Formula	Space group	System	Method	Result
r-TiAl2	-	-1.5% biaxial strain parallel to (001)	r2SCAN	D(E) averaged from about 0.4 eV below to about 0.4 eV above E_F 0.417 states/eV per atom; energy difference ΔE with respect to the unstrained lattice 6.175 meV per atom; average in-plane stress (tensile positive) -4.068 GPa
CdZn4O5	Immm	+4.5% uniaxial strain along [010]	SevenNet-l3i5 (machine-learned potential)	average volume per atom 11.1 Å3/atom
Ba4AsTe3	Pm-3m	-	r2SCAN	crystallographic density D_x 4.912 g/cc; average nearest-neighbor distance 3.491 Å; unit-cell parameter a 6.983 Å; average distance from the Te site to its 6 nearest neighbors 3.491 Å
HfNbCoSi2	C2/m	+3% biaxial strain in the (010) plane	PET-OMat-S (machine-learned potential)	average volume per atom 15.3 Å3/atom